DFT results

compound, system, theory, result
the reactant complex of the gas-phase protolysis Ga(CH3)2(OH) + H2O → Ga(CH3)(OH)2 + CH4, singlet, ωB97X-D3(BJ), entropy relative to the separated reactants at 298 K and 1 bar -141.9 J/(mol K); Hirshfeld charge of the first reactant fragment -0.14 e
product complex of the gas-phase abstraction Ir(Me-amd)(CO)2 + OH → Ir(CH3NC(CH3)NCH2)(CO)2 + H2O, "doublet; Me-amd: N,N'-dimethylacetamidinate", ωB97X-D3(BJ), entropy relative to the separated reactants at 298 K and 1 bar -115.4 J/(mol K); Hirshfeld charge of the first reactant fragment 0.16 e; excess of spin-up over spin-down electrons on the first reactant's atoms 1.00
gas-phase Nb(CH₃O)₅ + NH₂ abstraction product complex before separation into Nb(CH₃O)₄(HCHO) and NH₃, doublet spin state, ωB97X-D3(BJ), entropy relative to the separated reactants at 298 K and 1 bar -151.2 J/(mol K); r_Nb–N (extra reactant–reactant bond) 2.39 angstrom; Mayer bond order of the extra niobium–nitrogen bond connecting the two reactant fragments 0.40; Hirshfeld charge of the first reactant fragment -0.06 e; excess of spin-up over spin-down electrons on the first reactant's atoms 0.98
reactant adduct in the vapor-phase ligand-exchange step Rh(CH₂CHCH₂)(CO)₂ + Ga(CH₃)₃ → Rh(CH₃)(CO)₂ + Ga(CH₂CHCH₂)(CH₃)₂, in the singlet electronic state, ωB97X-D3(BJ), entropy relative to the separated reactants at 298 K and 1 bar -185.6 J/(mol K); r_Rh–Ga (extra reactant–reactant bond) 2.73 angstrom; Mayer bond order of the extra rhodium–gallium bond connecting the two reactant fragments 0.17; Hirshfeld charge of the first reactant fragment 0.25 e
reactant adduct in the vapor-phase ligand-exchange step ZrH₂Cl₂ + AlH₃ → ZrH₃Cl + AlH₂Cl, in the singlet electronic state, ωB97X-D3(BJ), entropy relative to the separated reactants at 298 K and 1 bar -150.6 J/(mol K); r_Zr–Al (extra reactant–reactant bond) 2.63 angstrom; Mayer bond order of the extra zirconium–aluminum bond connecting the two reactant fragments 0.57; r_Zr–H (extra reactant–reactant bond) 2.13 angstrom; Mayer bond order of the extra zirconium–hydrogen bond connecting the two reactant fragments 0.30; r_H–Al (extra reactant–reactant bond) 1.65 angstrom
reactant complex of the gas-phase abstraction Ir(MeCp)(chd) + Cl → Ir(cyclo[CH2CHCHCHCHCH])(MeCp) + HCl, "doublet; chd: 1,3-cyclohexadiene", ωB97X-D3(BJ), entropy relative to the separated reactants at 298 K and 1 bar -111.2 J/(mol K); r_Ir–Cl (extra reactant–reactant bond) 2.32 angstrom; Mayer bond order of the extra iridium–chlorine bond connecting the two reactant fragments 0.78; Hirshfeld charge of the first reactant fragment 0.27 e; excess of spin-up over spin-down electrons on the first reactant's atoms 0.92
reactant complex of the gas-phase abstraction Cu(P(CH3)3)(acac) + H → Cu(P(CH2)(CH3)2)(acac) + H2, doublet; acac: acetylacetonate, ωB97X-D3(BJ), entropy relative to the separated reactants at 298 K and 1 bar -101.8 J/(mol K); r_Cu–H (extra reactant–reactant bond) 1.56 angstrom; Mayer bond order of the extra copper–hydrogen bond connecting the two reactant fragments 0.82; Hirshfeld charge of the first reactant fragment 0.21 e; excess of spin-up over spin-down electrons on the first reactant's atoms 0.79
reactant adduct in the vapor-phase ligand-exchange step Ta(CH₃)₂Cl₃ + Al(CH₃)₃ → Ta(CH₃)₃Cl₂ + Al(CH₃)₂Cl, in the singlet electronic state, ωB97X-D3(BJ), entropy relative to the separated reactants at 298 K and 1 bar -162.6 J/(mol K); Hirshfeld charge of the first reactant fragment 0.23 e